Calculated properties

formula, space group, expt., method, computed VBM–CBM gap [eV]
tetragonal Mg8VO9, I4/mmm, -, hybrid DFT (HSE06), 2.49
Na2Fe2Ru2O9, P-3c1, -, hybrid DFT (HSE06), 2.41
orthorhombic MoAgAsS, Pmn21, -, hybrid DFT (HSE06), 0.35
monoclinic Cs3KLiInSn3, Cc, -, hybrid DFT (HSE06), 1.18
orthorhombic ScGeSeF5, Imma, -, GW (G₀W₀@HSE06), 4.60
tetragonal Cu2NiS2, P-421m, -, DFT (r2SCAN), 0.00
cubic Mg6ReO8, Fm-3m, -, DFT (r2SCAN), 1.86
orthorhombic BiSb, Pnma, -, r2SCAN+D4, 0.00
rhombohedral Ca4RuO6, R-3c, -, hybrid DFT (HSE06), 1.92
rhombohedral Rb2LiSc3S6, R-3m, -, hybrid DFT (HSE06), 2.62
TiNb2Fe4Al, P4/mmm, -, DFT-PBEsol, 0.00
monoclinic Mn3(SCN)2S2, C2/m, -, r2SCAN+rVV10, 0.00
monoclinic Li2PoS3, C2/c, -, r2SCANh, 2.53
triclinic CaAg4O3, P1, -, DFT (r2SCAN), 0.00
VSCl, P21/m, -, hybrid DFT (HSE06), 1.48
cubic MgTe, Pm-3n, MgTe (phase not stated): band gap = 3.49 eV, hybrid DFT (HSE06), 3.03
cubic Cu3In2Ga3P2S6, I-43m, -, hybrid DFT (HSE06), 1.88
rhombohedral CuBe2WN3, R3m, -, DFT (r2SCAN), 1.47
tetragonal Zr2GeO2, I4/mmm, -, DFT (r2SCAN), 0.00
monoclinic Ti2Nb3Te4, C2/m, -, DFT (r2SCAN), 0.00
rhombohedral B2S3, R3, B2S3 (phase not stated): band gap = 3.7 eV, hybrid DFT (HSE06), 3.49
tetragonal Na2RuF6, P42/mnm, -, hybrid DFT (HSE06), 2.66
triclinic GaTa3N6, P1, -, DFT (r2SCAN), 0.77
Ti2VGa, Cmcm, -, DFT (r2SCAN), 0.00